First-principles data

- YLuCr2O8 (space group I-4m2), ferromagnetic: SCAN mean density of states in a window of roughly ±0.4 eV centred on EF 0.342 states/eV per atom, spin polarization P close to the Fermi level 99.97 %, largest atomic spin magnetic moment 1.028 μ_B
- C10H7F2N3O (space group P-1), under an applied pressure of 2 GPa: HSE03 theoretical lowest direct band-gap energy E_dir 3.887 eV